DFT results

single F-for-Al substitution in the terminating Al plane of Al$_{3}$Ti(110), F relaxes off the site / rev-vdW-DF2 / F height above the topmost atoms of the clean surface 0.62 Å / F displacement from the ideal lattice site 1.88 Å / nearest-neighbor F–Al distance 1.78 Å / nearest-neighbor F–Ti distance 2.17 Å / Bader charge on F -0.88 e / maximum atomic displacement d$_{max}$ in the host 0.17 Å